{"formula": "the aqueous conversion of [Cu(C10H8N2)(H2O)4]²⁺ (octahedral, doublet, ligand bound by 2 ring N) to [Cu(C10H8N2)(H2O)3]²⁺ (square pyramidal, doublet, ligand bound by 2 ring N)", "case": "balanced by liquid water; ligand, in any protonation state: 2,2′-bipyridine", "xc": "ωB97M-V/SMD//B3LYP-D4 with no outer waters", "remark": "not checked against measurements", "standard Gibbs energy change at 25 °C [kJ/mol]": 5.0}
{"formula": "aqueous conversion of [Pb(C6H4O7)(H2O)]²⁻ (distorted seesaw, singlet, ligand bound by 1 alcohol O and 2 carboxyl O) to [Pb(C6H4O7)]²⁻ (trigonal pyramidal, singlet, ligand bound by 1 alcohol O and 2 carboxyl O)", "case": "balanced by liquid water; ligand, in any protonation state: citrate", "xc": "LC-ωPBE-D3(BJ)/SMD//B3LYP-D4 with no outer waters", "remark": "not checked against measurements", "standard Gibbs energy change at 25 °C [kJ/mol]": -6.1}
{"formula": "the aqueous conversion of [MnI(H2O)5]⁺ (octahedral, sextet) to [MnI(H2O)4]⁺ (trigonal bipyramidal, sextet)", "case": "balanced by liquid water", "xc": "PBE0-D3(BJ)/SMD//B3LYP-D4 with no outer waters", "remark": "not checked against measurements", "standard Gibbs energy change at 25 °C [kJ/mol]": 9.3}
{"formula": "aqueous conversion of [Ni(C6H18N4)(H2O)2]²⁺ (octahedral, triplet, ligand bound by 4 amine N) to [Ni(C6H18N4)]²⁺ (square planar, singlet, ligand bound by 4 amine N)", "case": "balanced by liquid water; ligand, in any protonation state: triethylenetetramine", "xc": "ωB97M-V/SMD//B3LYP-D4 with 12 explicit outer waters and a learned potential's vibrations", "remark": "not checked against measurements; unsure by about 10 kJ/mol", "standard Gibbs energy change at 25 °C [kJ/mol]": 63.0}
{"formula": "aqueous conversion of [WO2(C7H4O3)(OH)2]²⁻ (distorted octahedral, singlet, ligand bound by 1 carboxyl O and 1 phenolic O) to [WO2(C7H5O3)(OH)3]²⁻ (octahedral, singlet, ligand bound by 1 carboxyl O, protonated at phenolic O)", "case": "balanced by liquid water; ligand, in any protonation state: salicylate", "xc": "PBE0-D3(BJ)/SMD//B3LYP-D4 with no outer waters", "remark": "not checked against measurements", "standard Gibbs energy change at 25 °C [kJ/mol]": 25.1}
{"formula": "aqueous conversion of [Nb(C6H4O2)(C6H5O2)(OH)2(H2O)] (distorted octahedral, singlet, ligand bound by 3 phenolic O, protonated at phenolic O) to [Nb(C6H4O2)2(OH)(H2O)2] (pentagonal bipyramidal, singlet, ligand bound by 4 phenolic O)", "case": "balanced by liquid water; ligand, in any protonation state: catecholate", "xc": "r2SCAN-D4/SMD//B3LYP-D4 with no outer waters", "remark": "not checked against measurements", "standard Gibbs energy change at 25 °C [kJ/mol]": 2.9}
{"formula": "aqueous conversion of [Y(C3H2O4)2(H2O)5]⁻ (square antiprismatic, singlet, ligand bound by 3 carboxyl O) to [Y(C3H2O4)2(H2O)4]⁻ (dodecahedral, singlet, ligand bound by 4 carboxyl O)", "case": "balanced by liquid water; ligand, in any protonation state: malonate", "xc": "PBE0-D3(BJ)/SMD//B3LYP-D4 with no outer waters", "remark": "not checked against measurements", "standard Gibbs energy change at 25 °C [kJ/mol]": -2.2}
{"formula": "aqueous conversion of [Cd(SO4)2(H2O)4]²⁻ (octahedral, singlet, ligand bound by 2 sulfuryl O) to [Cd(SO4)2(H2O)3]²⁻ (octahedral, singlet, ligand bound by 3 sulfuryl O)", "case": "balanced by liquid water; ligand, in any protonation state: sulfate", "xc": "ωB97M-V/SMD//B3LYP-D4 with no outer waters", "remark": "not checked against measurements", "standard Gibbs energy change at 25 °C [kJ/mol]": 6.1}